Formula; Space group; Case; Theory; Remark; Result
Fe3PtPdNi3; P4mm; Co substituting for Pd, 1 in 4; HISS; doubtful: the run may have ended in a false, metastable or unconverged electronic or spin state; "DOS within ~0.4 eV of EF 0.230 states/eV per atom; spin polarization near EF -35.93 %; net μ_spin per cell 53 μB; max. atomic spin moment ms 3.393 μB"
Sc4RuCu2Ga; R-3m, No. 166; Ge_Ga defect, 1-in-4 replacement; BEEF-vdW; -; DOS within ~0.4 eV of EF 0.643 states/eV per atom
AuCu4MgZn3; Fmm2, No. 42; -; r²SCAN; -; "DOS within ~0.4 eV of EF 0.268 states/eV per atom; mixing energy relative to AuCu4Zn4 and AuCu4Mg4 in the I4/mmm structure -9.012 meV per atom"
CaIr2Sn2; P4/nmm, No. 129; Sn_Ir^0 defect (5-fold site), 30 atoms per supercell; optB86b-vdW; -; DOS within ~0.4 eV of EF 0.411 states/eV per atom
Ru2NiCu; P4/mmm, No. 123; -; PBEsol; -; DOS within ~0.4 eV of EF 1.256 states/eV per atom
Mg2ScCu; C2/m, No. 12; Cd_Mg defect (12-fold site), 1-in-16 replacement; PBEsol; -; DOS within ~0.4 eV of EF 0.674 states/eV per atom
PtCu6Zn; P4/mmm; -; LDA; -; DOS within ~0.4 eV of EF 0.277 states/eV per atom
HfSnPt2Se8; P-1, No. 2; Ga_Sn defect, 1-in-4 replacement; rVV10; -; DOS within ~0.4 eV of EF 0.266 states/eV per atom
TaVAl6; P4/mmm, No. 123; Ti_Ta defect, 1-in-4 replacement; MS1; -; DOS within ~0.4 eV of EF 0.256 states/eV per atom
Te6As3P5; Pm, No. 6; -; r²SCAN+D3(BJ); -; DOS within ~0.4 eV of EF 0.192 states/eV per atom
VMo; Fd-3m, No. 227; -; vdW-DF3-opt2; -; DOS within ~0.4 eV of EF 0.872 states/eV per atom
Hf2TiNbSi8; Pm; Sc substituting for Hf (site 1 of 2), 1 in 4; HSEsol; -; DOS within ~0.4 eV of EF 0.231 states/eV per atom
ZrNi2Si6; Immm, No. 71; -; HSE06; -; DOS within ~0.4 eV of EF 0.310 states/eV per atom
Pd4NiCuSn2; Pmmm, No. 47; Sn_Pd^0 defect (site 1 of 3), 32 atoms per supercell; PBEsol; -; DOS within ~0.4 eV of EF 0.487 states/eV per atom
IrAl3; P63/mmc; -; PBEsol; -; DOS within ~0.4 eV of EF 0.228 states/eV per atom
SrCuO2; Cmcm, No. 63; In_Cu defect, 1-in-8 replacement; r²SCAN-L; -; DOS within ~0.4 eV of EF 0.230 states/eV per atom